Ga2 Ni1 Sr2 (C2/m) / r²SCAN / Vzz at the Ni nucleus 0.83 ×10²¹ V/m² / asymmetry parameter η of the Ni EFG tensor 0.81 / Ni quadrupolar coupling constant CQ (absolute value) 3.27 MHz / highest Ni NQR frequency 1.80 MHz